{"compound": "hydroxylated α-Al2O3(1-102), with 4.1 terminal OH and 4.1 bridging OH per nm²", "system": "surface O atom (bonded to H and Al, and to Hf of the adsorbate; 0.1 Å above the adsorbate-free surface's top heavy atom; one of 2 alike) beside the adsorbed product of the step O-H* + HfCl4 → O-HfCl3* + HCl, coverage 0.82 per nm²", "method": "r2SCAN ΔSCF on r2SCAN+rVV10 geometries", "remark": "its lab check passed, but had no case like this; the product may have lower forms", "O 1s XPS peak position on a binding-energy scale zeroed at the adsorbate-free surface's vacuum level and calibrated with one measured line [eV]": 537.18, "XPS chemical shift of O 1s from the substrate component [eV]": 1.35, "initial-state contribution to the O 1s core-level shift relative to the substrate peak [eV]": 0.93, "screening component of the substrate-referenced oxygen 1s binding-energy shift [eV]": 0.42}
{"compound": "α-cristobalite SiO2(101) surface with 4.9 single silanol groups per nm²", "system": "surface O atom (bonded to Si, and to W of the adsorbate; 0.3 Å below the adsorbate-free surface's top heavy atom) beside the adsorbed product of the step O-WCl4* + H2O → O-WCl3(OH)* + HCl (earlier: WCl5 binds at O-H and loses Cl as HCl), at a coverage of 0.61/nm²", "method": "PBEsol ΔSCF on r2SCAN+rVV10 geometries", "remark": "its lab check passed, but had no case like this; the product may have lower forms", "O 1s XPS peak position on a binding-energy scale zeroed at the adsorbate-free surface's vacuum level and calibrated with one measured line [eV]": 537.67, "XPS chemical shift of O 1s from the substrate component [eV]": -0.27}
{"compound": "(-111)-oriented monoclinic HfO2 after surface hydroxylation (2.3 × 10¹⁴ terminal and 2.3 × 10¹⁴ bridging OH groups/cm²)", "system": "O atom (in F4HMoO; bonded to H and Mo, and to Hf of the surface) of the adsorbed product of the step O-MoF5* + H2O → O-MoF4(OH)* + HF (earlier: MoF6 binds at O-H and loses F as HF), at a coverage of 0.76/nm²", "method": "HSE06 ΔSCF on r2SCAN+rVV10 geometries", "remark": "its lab check passed, but had no case like this; the product may have lower forms", "O 1s XPS peak position on a binding-energy scale zeroed at the adsorbate-free surface's vacuum level and calibrated with one measured line [eV]": 537.74, "XPS chemical shift of O 1s from the substrate component [eV]": 2.55}